DFT results

When Ta2Nb3N5 (space group P-6m2, No. 187) is calculated with PBEsol, the cell length a is 2.929 Å, the lattice parameter c is 14.31 Å, the ρ is 11.09 g/cm³ and the mean NN distance is 2.213 Å.